Computed values

Crystal; Space group; System; Functional; Remark; Result
MnCuZn2; P4/mmm; (110) surface, 7.7 Å film; GGA-PBE; -; vacuum work function 4.3 eV
argutite (germanium oxide); -; (100) face, film 11.1 angstroms in thickness; LDA; doubtful: it includes the strain energy of another functional's geometry; surface energy γ 1.4 J/m²
tetragonal WO3; P4/ncc; Nb substituting for W, 1 in 8; GGA-PBEsol; doubtful; "total magnetic moment per cell 0.496 μB; maximum atom-resolved spin moment 0.048 μB"
silicon(IV) selenide; -; two-dimensional structure; r²SCAN; -; highest Γ-point phonon frequency of the simulation cell 497.7 cm⁻¹
Ru5Pt; No. 187; neutral V_Ru center (site 1 of 3), (0001) biaxial strain ε = +1.5%, 24-atom cell, Ru-rich limit; r2SCAN+SOC; doubtful: it includes the strain energy of another functional's geometry; formation enthalpy 2.4 eV
MoCo2; No. 227; Pt_Co center, 1/16 substitution; GGA-PBEsol; -; energy of substitution 0.2 eV
Si8CGe7; No. 38; Sb_Ge center (site 2 of 4), 7.14% Sb-doped; r²SCAN; -; "a-axis length 3.877 Å; unit-cell edge length b 15.27 Å; c-axis lattice parameter 10.77 Å; average distance from the dopant site to its 4 nearest neighbors 2.550 Å; per-atom volume change ΔV/V_0 1.424 %"
BiGaTa2Se8; No. 3; two-dimensional structure, 2-layer; GGA-PBE; -; ionization potential (IP) 5.4 eV